First-principles data

Task: estimate the DFT-r2SCAN result for Ba<sub>2</sub>La<sub>3</sub>Ti<sub>2</sub>Nb<sub>2</sub>O<sub>15</sub> [P-3c1].
Answer: bulk elastic modulus 135 GPa